DFT results

Task: estimate the DD-r2SCAN result for the W–vacancy complex (W_Hf–V_O) in monoclinic hafnium dioxide (space group P2_1/c) (on the O site with 3 Hf neighbours at a mean 2.08 Å, net spin 2 μB at charge -2 and 1 μB at charge -3) (remark: the spin is unsure; such values missed their lab check).
Answer: relaxation energy in charge state -2, from the equilibrium geometry of charge state -3 0.81 eV, Huang–Rhys factor for lattice relaxation after the charge-state change -3 → -2, evaluated in charge state -2 23, effective phonon energy at charge -2, -2/-3 configuration coordinate 28 meV, relaxation energy in charge state -3, from the equilibrium geometry of charge state -2 0.81 eV, Huang–Rhys factor for lattice relaxation after the charge-state change -2 → -3, evaluated in charge state -3 22 and effective phonon energy at charge -3, -2/-3 configuration coordinate 28 meV

Task: estimate the GGA-PBEsol result for the band of the Si-O stretch of O bonded to Hf and Si (mixed with the Hf-O stretch of O bonded to Hf and Si; one mode per cell) at the reacting site after the step O-H* + HfCl4 → O-HfCl3* + HCl on α-quartz SiO2(0001) slab with geminal silanols at 9.7 per nm² (1.4 nm² cell) (remark: such values missed their lab check in r2SCAN+rVV10; the product may have lower forms).
Answer: harmonic vibrational frequency 1025 cm⁻¹